LAK on r²SCAN geometries predicts that an In atom (bonded to 5 O; 3.36 Å from the defect) at interstitial H (charge +1; as a hydroxyl; nearest metals Ga at 2.4 Å, Ga at 2.5 Å, Ga at 2.5 Å, Zn at 2.6 Å and In at 3.1 Å) in a-In–Ga–Zn–O with cation ratio In:Ga:Zn = 1:3:2 (remark: such values missed their lab check, which had only other elements; a learned potential made the glass) has a C_Q(¹¹⁵In) of 286 MHz.

LAK on r²SCAN geometries predicts that an In atom (bonded to 5 O; to 6 O without the defect; 2.81 Å from the defect) at interstitial H (charge -1; as H on metal; nearest metals In at 1.9 Å, In at 1.9 Å, In at 2.8 Å, Ga at 3.0 Å and Ga at 3.1 Å) in a-In–Ga–Zn–O with cation ratio In:Ga:Zn = 2:3:1 (remark: such values missed their lab check, which had only other elements; a learned potential made the glass; usually not the lowest form at this charge; includes a lasting rearrangement of the glass) has a C_Q(¹¹⁵In) of 220 MHz.

r²SCAN gives an In atom (bonded to 5 O; to 6 O without the defect; 2.32 Å from the defect) at an O vacancy holding one H (charge +1; as H on metal; the missing O was bonded to 1 In and 3 Zn; nearest metals Zn at 1.9 Å, Zn at 2.0 Å, In at 2.3 Å, Zn at 2.6 Å and Zn at 3.4 Å) in amorphous indium-zinc oxide (1:2 In:Zn) (remark: such values missed their lab check, which had only other elements; a learned potential made the glass) a C_Q(¹¹⁵In) of 297 MHz and an electric-field-gradient (EFG) asymmetry η of 0.41.

LAK on r²SCAN geometries predicts that an In atom (bonded to 6 O at 2.09 to 2.35 Å) in a-In–Ga–Zn–O with cation ratio In:Ga:Zn = 5:1:6 (defect-free, quenched sample 5) (remark: such values missed their lab check, which had only other elements; a learned potential made the glass) has a C_Q(¹¹⁵In) of -162 MHz.

r²SCAN predicts that an In atom (bonded to 6 O; to 5 O without the defect; 3.46 Å from the defect) at an O vacancy (charge 0; the missing O was bonded to 1 In and 2 Zn; nearest metals Zn at 1.7 Å, In at 1.8 Å, Zn at 2.4 Å, In at 3.5 Å and In at 3.5 Å) in amorphous indium-zinc oxide (2:1 In:Zn) (remark: such values missed their lab check, which had only other elements; a learned potential made the glass; includes a lasting rearrangement of the glass) has a C_Q(¹¹⁵In) of -268 MHz and an electric-field-gradient (EFG) asymmetry η of 0.88.

r²SCAN gives an In atom (bonded to 5 O; to 6 O without the defect; 3.97 Å from the defect) at interstitial H (charge -1; as H on metal; nearest metals In at 1.8 Å, In at 2.8 Å, Zn at 2.9 Å, Ga at 3.2 Å and In at 3.2 Å) in amorphous In-Ga-Zn oxide (In:Ga:Zn = 10:1:1) (remark: such values missed their lab check, which had only other elements; a learned potential made the glass; usually not the lowest form at this charge; includes a lasting rearrangement of the glass) a C_Q(¹¹⁵In) of -161 MHz and an electric-field-gradient (EFG) asymmetry η of 0.86.

LAK on r²SCAN geometries gives an In atom (bonded to 5 O; to 6 O without the defect; 2.94 Å from the defect) at an O vacancy holding two H (charge +2; as one H on metal and a hydroxyl; the missing O was bonded to 2 In and 1 Ga; nearest metals Ga at 1.7 Å, In at 2.3 Å, In at 2.9 Å, In at 3.3 Å and Zn at 3.4 Å) in a-In–Ga–Zn–O with cation ratio In:Ga:Zn = 3:1:1 (remark: such values missed their lab check, which had only other elements; a learned potential made the glass; includes a lasting rearrangement of the glass; the sign means little, as η is near 1) a C_Q(¹¹⁵In) of 182 MHz.

LAK on r²SCAN geometries predicts that an In atom (bonded to 5 O at 2.10 to 2.26 Å) in a-In–Ga–Zn–O with cation ratio In:Ga:Zn = 4:1:1 (defect-free, quenched sample 5) (remark: such values missed their lab check, which had only other elements; a learned potential made the glass) has a C_Q(¹¹⁵In) of 250 MHz.

HSE06 on r²SCAN geometries predicts that an In atom (bonded to 5 O; 3.13 Å from the defect) at an O vacancy holding one H (charge -1; as H on metal; the missing O was bonded to 1 In and 3 Zn; nearest metals Zn at 1.9 Å, Zn at 2.0 Å, Zn at 2.1 Å, In at 2.2 Å and Zn at 3.1 Å) in amorphous indium-zinc oxide (1:3 In:Zn) (remark: such values missed their lab check, which had only other elements; a learned potential made the glass; it may ionize in a larger cell; metals trap two of the electrons, and in HSE06 such forms are almost never as stable as charge +1) has a C_Q(¹¹⁵In) of 261 MHz.

LAK on r²SCAN geometries predicts that an In atom (neighbours O at 2.04, 2.10, 2.12, 2.13 and 2.15 Å; nearest metal In at 3.19 Å; 2.6 Å from the defect) at interstitial H (charge +1; as a hydroxyl; nearest metals In at 2.6 Å, In at 2.8 Å, In at 2.9 Å, In at 2.9 Å and In at 3.1 Å) in amorphous In-Zn oxide (In:Zn = 5:1) (remark: such values missed their lab check, which had only other elements; a learned potential made the glass) has a C_Q(¹¹⁵In) of -139 MHz and an electric-field-gradient (EFG) asymmetry η of 0.89.

r²SCAN gives an In atom (with a share of the trapped electrons; neighbours O at 2.12, 2.14, 2.20 and 2.27 Å; nearest metal In at 2.78 Å; 6.19 Å from the defect) at interstitial H (charge -1; as a hydroxyl; nearest metals Ga at 2.3 Å, Ga at 2.5 Å, Ga at 2.5 Å, Ga at 2.6 Å and In at 3.0 Å) in amorphous In-Ga oxide (In:Ga = 1:2) (remark: such values missed their lab check, which had only other elements; a learned potential made the glass; metals trap two of the electrons, and in HSE06 such forms are almost never as stable as charge +1; includes a lasting rearrangement of the glass) a C_Q(¹¹⁵In) of -259 MHz and an electric-field-gradient (EFG) asymmetry η of 0.64.

LAK on r²SCAN geometries gives an In atom (bonded to 5 O at 2.08 to 2.32 Å) (the lower in coupling of 2 such) in a-In–Ga–Zn–O with cation ratio In:Ga:Zn = 5:1:3 (defect-free, quenched sample 6) (remark: such values missed their lab check, which had only other elements; a learned potential made the glass) a C_Q(¹¹⁵In) of 227 MHz.

r²SCAN with semicore states gives an In atom (bonded to 6 O at 2.10 to 2.36 Å) in amorphous In-Ga-Zn oxide (In:Ga:Zn = 3:2:1) (defect-free, quenched sample 8) (remark: such values missed their lab check, which had only other elements; a learned potential made the glass) a C_Q(¹¹⁵In) of 260 MHz.

LAK on r²SCAN geometries predicts that an In atom (with a share of the trapped electrons; neighbours O at 2.10, 2.14 and 2.34 Å; H at 2.43 Å; nearest metal Ga at 2.48 Å; 1.84 Å from the defect) at an O vacancy holding one H (charge -1; as H on metal; the missing O was bonded to 1 In and 2 Ga; nearest metals In at 1.8 Å, Ga at 2.0 Å, Ga at 2.2 Å, Ga at 3.3 Å and Ga at 3.5 Å) in amorphous indium-gallium oxide (1:5 In:Ga) (remark: such values missed their lab check, which had only other elements; a learned potential made the glass; metals trap two of the electrons, and in HSE06 such forms are almost never as stable as charge +1) has a C_Q(¹¹⁵In) of -469 MHz and an electric-field-gradient (EFG) asymmetry η of 0.58.

HSE06 on r²SCAN geometries gives an In atom (bonded to 5 O; 3.18 Å from the defect) at interstitial H (charge -1; as H on metal; nearest metals Ga at 1.7 Å, In at 1.9 Å, Ga at 3.0 Å, In at 3.2 Å and In at 3.4 Å) in amorphous In-Ga oxide (In:Ga = 2:1) (remark: such values missed their lab check, which had only other elements; a learned potential made the glass; the structure isn't a minimum in HSE06; usually not the lowest form at this charge) a C_Q(¹¹⁵In) of -273 MHz.

HSE06 on r²SCAN geometries gives an In atom (bonded to 5 O; 2.95 Å from the defect) at an O vacancy holding one H (charge +1; as H on metal; the missing O was bonded to 4 In; nearest metals In at 2.0 Å, In at 2.1 Å, In at 2.2 Å, In at 2.9 Å and In at 3.5 Å) in non-crystalline In2O3 (remark: such values missed their lab check, which had only other elements; a learned potential made the glass) a C_Q(¹¹⁵In) of -384 MHz.

LAK on r²SCAN geometries predicts that an In atom (bonded to 6 O at 2.08 to 2.30 Å) in amorphous indium-gallium oxide (1:1 In:Ga) (defect-free, quenched sample 6) (remark: such values missed their lab check, which had only other elements; a learned potential made the glass) has a C_Q(¹¹⁵In) of 259 MHz.

r²SCAN gives an In atom (bonded to 5 O; 3.66 Å from the defect) at interstitial H (charge +1; as a hydroxyl; nearest metals Zn at 2.4 Å, In at 2.7 Å, In at 2.7 Å, Zn at 2.9 Å and Zn at 3.0 Å) in a-In–Ga–Zn–O with cation ratio In:Ga:Zn = 2:1:3 (remark: such values missed their lab check, which had only other elements; a learned potential made the glass; the sign means little, as η is near 1) a C_Q(¹¹⁵In) of 120 MHz and an electric-field-gradient (EFG) asymmetry η of 0.95.

LAK on r²SCAN geometries gives an In atom (neighbours O at 2.12, 2.13, 2.14, 2.16, 2.19 and 2.24 Å; nearest metal Zn at 3.05 Å; 2.8 Å from the defect) at interstitial H (charge +1; as a hydroxyl; nearest metals Ga at 2.3 Å, In at 2.5 Å, Zn at 2.5 Å, In at 2.8 Å and In at 3.4 Å) in amorphous InGaZnO4 (remark: such values missed their lab check, which had only other elements; a learned potential made the glass; includes a lasting rearrangement of the glass) a C_Q(¹¹⁵In) of -53 MHz and an electric-field-gradient (EFG) asymmetry η of 0.64.

r²SCAN with semicore states gives an In atom (bonded to 6 O at 2.12 to 2.36 Å) (the lower in coupling of 2 such) in amorphous indium-gallium oxide (3:1 In:Ga) (defect-free, quenched sample 6) (remark: such values missed their lab check, which had only other elements; a learned potential made the glass) a C_Q(¹¹⁵In) of -162 MHz.

HSE06 on r²SCAN geometries predicts that an In atom (bonded to 4 O; 3.29 Å from the defect) at interstitial H (charge -1; as H on metal; nearest metals Zn at 1.9 Å, In at 1.9 Å, Zn at 2.2 Å, Zn at 2.5 Å and Zn at 3.2 Å) in amorphous In-Ga-Zn oxide (In:Ga:Zn = 1:1:4) (remark: such values missed their lab check, which had only other elements; a learned potential made the glass; usually not the lowest form at this charge; includes a lasting rearrangement of the glass; the sign means little, as η is near 1) has a C_Q(¹¹⁵In) of 86 MHz.

HSE06 on r²SCAN geometries predicts that an In atom (bonded to 5 O; 3.09 Å from the defect) at interstitial H (charge -1; as H on metal; nearest metals In at 1.8 Å, Zn at 2.6 Å, In at 3.1 Å, Zn at 3.1 Å and Zn at 3.1 Å) in amorphous In-Zn oxide (In:Zn = 1:1) (remark: such values missed their lab check, which had only other elements; a learned potential made the glass; usually not the lowest form at this charge) has a C_Q(¹¹⁵In) of 224 MHz.

HSE06 on r²SCAN geometries predicts that an In atom (bonded to 6 O; 3.89 Å from the defect) at an O vacancy holding two H (charge 0; as two H on metals; the missing O was bonded to 3 In and 1 Zn; nearest metals In at 2.0 Å, Zn at 2.1 Å, In at 2.2 Å, In at 2.3 Å and Zn at 3.6 Å) in a-In–Ga–Zn–O with cation ratio In:Ga:Zn = 2:1:2 (remark: such values missed their lab check, which had only other elements; a learned potential made the glass) has a C_Q(¹¹⁵In) of -326 MHz.

r²SCAN gives an In atom (bonded to 5 O; to 6 O without the defect; 2.66 Å from the defect) at an O vacancy holding two H (charge +2; as one H on metal and a hydroxyl; the missing O was bonded to 1 In, 2 Ga and 1 Zn; nearest metals Ga at 1.7 Å, Zn at 2.0 Å, In at 2.2 Å, Ga at 2.9 Å and In at 3.8 Å) in a-In–Ga–Zn–O with cation ratio In:Ga:Zn = 2:1:1 (remark: such values missed their lab check, which had only other elements; a learned potential made the glass) a C_Q(¹¹⁵In) of -204 MHz and an electric-field-gradient (EFG) asymmetry η of 0.59.